Simulation summary

| Crystal | Symmetry | Case | Theory | Result |
|---|---|---|---|---|
| Ti3Cu3S8 | R-3m | neutral Ti_Cu (4-fold site), 28-atom cell | TASK | electronic density of states near the Fermi level (within about 0.4 eV) 0.430 states/eV per atom |
| ScRu2Bi | - | film, in (110) orientation,, about 9 Å thick, with Cu for the outermost Ru | HSE06 | theoretical band gap 0.0 eV |
| KAuH3 | I4/mmm | - | r2SCAN | length of lattice vector a 5.813 Å; c lattice constant 8.478 Å |
| KAgZrF6 | P312 | neutral K_i, 27-atom cell | HSE06 | maximum change in position of a host atom 2.322 Å |
| ThPbI5Br | Cc | - | r2SCAN | mass per unit volume 5.316 g/cm^3; average nearest-neighbour interatomic distance 3.031 Å; length of lattice vector a 7.659 Å; b 13.30 Å; c lattice constant 14.15 Å; conventional-cell β 91.29 ° |
| (001)-oriented HgSn3SbAs surface | P2_1/m | 8.9 Å film | PBEsol | surface energy 0.4 J/m² |
| (101)-oriented PtIn4 surface | P4/nbm | 6.4 Å film | PBEsol | E_vac − EF 4.2 eV |
| (110)-oriented MnRhTe surface | F-43m | 8.6 Å film | HSEsol | electronic density of states near the Fermi level (within about 0.2 eV) 0.349 states/eV per atom; near-EF spin polarization 46.05 %; maximum site-projected spin moment 4.364 Bohr magnetons |